DFT results

## thiophene adsorbed on Mo(110), with half a layer of O in threefold hollows (2×1), coverage 0.89 per nm², intact
rev-vdW-DF2 results
length of the shortest adsorbate-to-surface S-Mo bond: 2.74 Å